First-principles data

We ran PET-MAD-S 1.6 (machine-learned potential) on Y5NbZn6 in Immm and found that its bulk modulus B_0 is 70 GPa.